Simulation summary

CaTiTaVCo<sub>2</sub>RuSb<sub>4</sub> in R3m by GGA-PBEsol -> heat of formation -0.51 eV atom⁻¹
NiMn<sub>2</sub>N<sub>3</sub> in Immm by r²SCAN -> maximum local moment m<sub>max</sub> 3.07 Bohr magnetons, magnetisation μ<sub>0M</sub> 0.00 T, magnitude of the spin polarisation P at the Fermi energy 0.00 %, energy change from FM to the most stable non-FM ordering -85 meV per magnetic atom